Calculations on the transition state of the gas-phase protolysis Ru(MeCp)2 + HCOOH → Ru(HCOO)(MeCp) + MeCpH (singlet path; MeCpH: 1-methylcyclopentadiene) with ωB97X-D3(BJ) yield an absolute value of the imaginary frequency of 325 1/cm and a q_Hirshfeld (first reactant fragment) of 0.55 e.

With ωB97X-D3(BJ), we obtain for the transition state of the gas-phase silylation Ni(dmap)2 + SiH2Cl2 → Ni(SiHCl2)(dmap) + Hdmap (singlet path; Hdmap: 1-dimethylamino-2-propanol, dmap: 1-dimethylamino-2-propoxide) (remark: spin-contaminated) an absolute value of the imaginary frequency of 43 1/cm and a q_Hirshfeld (first reactant fragment) of 0.43 e.

Calculations on the transition state of the gas-phase ligand exchange Cu(dmap)2 + SiH2I2 → Cu(dmap)I + SiH2IOCH(CH2N(CH3)2)(CH3) (doublet path; dmap: 1-dimethylamino-2-propoxide) with ωB97X-D3(BJ) yield an absolute value of the imaginary frequency of 75 1/cm, a q_Hirshfeld (first reactant fragment) of 0.33 e and a spin density summed over the first reactant's atoms of 0.97.

Calculations on the transition state of the gas-phase abstraction Rh(acac)(cod) + CH3 → Rh(cyclo[CH2CH2CHCHCH2CHCHCH])(acac) + CH4 (doublet path; acac: acetylacetonate, cod: 1,5-cyclooctadiene) with ωB97X-D3(BJ) yield an absolute value of the imaginary frequency of 1559 1/cm, a q_Hirshfeld (first reactant fragment) of 0.02 e and a spin density summed over the first reactant's atoms of 0.45.

Calculations on the transition state of the gas-phase ligand exchange Ta(N(CH3)2)5 + BH3 → TaH(N(CH3)2)4 + BH2N(CH3)2 (singlet pathway, elementary step 2 of 2) with ωB97X-D3(BJ) yield an absolute value of the imaginary frequency of 127 1/cm and a q_Hirshfeld (first reactant fragment) of 0.19 e.

Calculations on the transition state of the gas-phase protolysis Rh(MeCp)(chd) + CH3SH → Rh(CH3S)(chd) + MeCpH (singlet path; MeCpH: 1-methylcyclopentadiene, chd: 1,3-cyclohexadiene) with ωB97X-D3(BJ) yield an absolute value of the imaginary frequency of 1026 1/cm and a q_Hirshfeld (first reactant fragment) of 0.06 e.

Calculations on the transition state of the gas-phase protolysis MnCp2 + HI → MnCpI + CpH (sextet path) with ωB97X-D3(BJ) yield an absolute value of the imaginary frequency of 59 1/cm, a q_Hirshfeld (first reactant fragment) of -0.09 e and a spin density summed over the first reactant's atoms of 4.93.

With ωB97X-V, we obtain for the TS of the gas-phase oxygen-atom transfer Co(CH2CHCH2)(CO)2 + N2O → CoO(CH2CHCH2)(CO)2 + N2 (reaction path with spin multiplicity 1) (remark: spin-contaminated) an absolute value of the imaginary frequency of 641 1/cm, a q_Hirshfeld (first reactant fragment) of 0.43 e and an absolute net spin population of the first-reactant fragment of 0.82.

With ωB97X-D3(BJ), we obtain for the SiH2I2 + (CH3)2NNH2 → SiHI2NHN(CH3)2 + H2 protolysis transition state in the gas phase (reaction path with spin multiplicity 1) an absolute value of the imaginary frequency of 1547 1/cm, a length of the additional Si-H bond between the two reactants of 1.85 Å, a Mayer bond order of the additional Si–H bond between the two reactants of 0.20 and a q_Hirshfeld (first reactant fragment) of -0.18 e.

With ωB97X-D3(BJ), we obtain for the transition state of the gas-phase protolysis BCl3 + PH3 → BCl2PH2 + HCl (singlet path) an absolute value of the imaginary frequency of 1098 1/cm and a q_Hirshfeld (first reactant fragment) of -0.25 e.

Calculations on the transition state of the gas-phase abstraction Ti(N(CH3)2)2Cl2 + H → Ti(N(CH3)2)2Cl + HCl (doublet PES) with ωB97X-D3(BJ) yield an absolute value of the imaginary frequency of 2386 1/cm, a length of the additional Ti-H bond between the two reactants of 3.30 Å, a Mayer bond order of the additional Ti–H bond between the two reactants of 0.19, a q_Hirshfeld (first reactant fragment) of 0.00 e and a spin density summed over the first reactant's atoms of 0.57.

Calculations on the RuHCl3 + BH3 → RuH2Cl2 + BH2Cl ligand-exchange transition state in the gas phase (triplet pathway, step 2 of 2) with ωB97X-D3(BJ) yield an absolute value of the imaginary frequency of 236 1/cm, a length of the additional Ru-B bond between the two reactants of 2.25 Å, a Mayer bond order of the additional Ru–B bond between the two reactants of 0.39, a q_Hirshfeld (first reactant fragment) of 0.12 e and a spin density summed over the first reactant's atoms of 1.88.

With ωB97X-D3(BJ), we obtain for the MoCl4 + HBr → MoBrCl3 + HCl protolysis transition state in the gas phase (on the triplet potential energy surface) an absolute value of the imaginary frequency of 183 1/cm, a q_Hirshfeld (first reactant fragment) of 0.12 e and a spin density summed over the first reactant's atoms of 1.89.

Calculations on the transition state of the gas-phase oxidative addition CoCl2 + CH3CH2I → Co(C2H5)Cl2I (doublet path) with ωB97X-D3(BJ) yield an absolute value of the imaginary frequency of 155 1/cm, a length of the additional Co-H bond between the two reactants of 1.90 Å, a Mayer bond order of the additional Co–H bond between the two reactants of 0.18, a q_Hirshfeld (first reactant fragment) of -0.29 e and a spin density summed over the first reactant's atoms of 1.04.

Calculations on the HfCl4 + BBr3 → HfBrCl3 + BBr2Cl ligand-exchange transition state in the gas phase (singlet pathway, elementary step 1 of 2) with ωB97X-D3(BJ) yield an absolute value of the imaginary frequency of 159 1/cm and a q_Hirshfeld (first reactant fragment) of -0.07 e.

Calculations on the WHCl4 + H2 → WH2Cl3 + HCl protolysis transition state in the gas phase (doublet PES) with ωB97X-V yield an absolute value of the imaginary frequency of 787 1/cm, a length of the additional W-H bond between the two reactants of 1.99 Å, a Mayer bond order of the additional W–H bond between the two reactants of 0.21, a q_Hirshfeld (first reactant fragment) of -0.08 e and a spin density summed over the first reactant's atoms of 0.99.

Calculations on the transition state of the gas-phase oxidative addition Rh(MeCp) + CH3CH2I → Rh(C2H5)(MeCp)I (on the triplet potential energy surface) with ωB97X-D3(BJ) yield an absolute value of the imaginary frequency of 220 1/cm, a length of the additional Rh-H bond between the two reactants of 1.94 Å, a Mayer bond order of the additional Rh–H bond between the two reactants of 0.14, a q_Hirshfeld (first reactant fragment) of -0.06 e and a spin density summed over the first reactant's atoms of 1.68.

With ωB97X-D3(BJ), we obtain for the transition state of the gas-phase protolysis SiH(N(CH3)2)3 + CH3SH → Si(N(CH3)2)3(SCH3) + H2 (reaction path with spin multiplicity 1) an absolute value of the imaginary frequency of 894 1/cm, a length of the additional Si-H bond between the two reactants of 1.86 Å, a Mayer bond order of the additional Si–H bond between the two reactants of 0.17 and a q_Hirshfeld (first reactant fragment) of 0.12 e.